Computed values

hexagonal Ni3Li5N3 (P-62m), r2SCAN structure by r²SCAN => ballistic-limit conductance per cross-sectional area, current crossing the (0001) plane 1.28 ×10¹⁵ S/m², ballistic-limit conductance per cross-sectional area, current crossing the (10-10) plane 0.117 ×10¹⁵ S/m², ballistic-limit conductance per cross-sectional area, current crossing the (11-20) plane 0.122 ×10¹⁵ S/m², ballistic-limit conductance per cross-sectional area, current crossing the (10-11) plane 1.09 ×10¹⁵ S/m²
hydroxylated anatase TiO2(001) surface (4.7 terminal OH/nm²), Ti atom (in Cl2Ti; bonded to 2 Cl, and to 2 O of the surface) of the adsorbed product of the step O-H* + O-TiCl3* → (O)2TiCl2* + HCl (earlier: TiCl4 binds at O-H and loses Cl as HCl), coverage 0.78 per nm² by PBEsol ΔSCF on r2SCAN+rVV10 geometries (remark: not checked against measurements; the real surface's full reconstruction is left out; the product may have lower forms; less sure for a transition metal in a compound) => Ti 2p3/2 BE shift from Ti with 4 bonded Cl neighbors in TiCl4 vapor -1.83 eV
nitrogen incorporated in place of oxygen in an amorphous In-Ga-O network (In-to-Ga ratio of 1 to 5), at an O site originally bonded to Ga at 1.87 Å, Ga at 1.91 Å, Ga at 1.92 Å by r²SCAN (remark: a learned potential made the glass; not checked against measurements, and a related check on crystals missed; one site in one model) => (+1/−1) defect level above the top of the valence band 1.58 eV
Ge (Fd-3m) with Al on 1.85% of the Ge sites (8.1×10²⁰ cm⁻³), periodic array of neutral dopants, at the undoped r2SCAN lattice, no spin-orbit coupling, conduction band edge taken at L by HSE06 on r2SCAN geometries (remark: this method missed its lab check; the band edge that is followed isn't the host's outermost in this method) => calculated ΔE_g (undoped host, same hole density, jellium background) -0.022 eV